We ran HSE06 on hexagonal AgBe4SbO7 in P63mc and found that its calculated least direct gap is 4.30 eV and its calculated band gap with spin-orbit coupling is 4.18 eV.
We ran r2SCAN on the (201) facet of tetragonal CaB3N in P4/mbm and found that its surface energy is 1.2 J/m².
We ran r2SCAN on HfNbSi2SbSe in P4/nmm and found that its energy of formation is -0.8 eV per atom.
When YAsO4 in P21/c is calculated with r2SCAN, the energy of formation is -2.6 eV per atom.